formula	symmetry	system	functional	net spin on all the Hf atoms [electrons]	net spin on all the O atoms [electrons]	net spin on all the S atoms [electrons]	net spin on all the W atoms [electrons]
monoclinic hafnium dioxide	P21/c	W_Hf–S_O center, S = 3/2 center of charge -1 and roughly C1 symmetry, on the O site coordinated by 3 Hf at 2.08 Å on average	DD-PBE0 on HSE06 geometries	0.14	0.59	0.08	2.18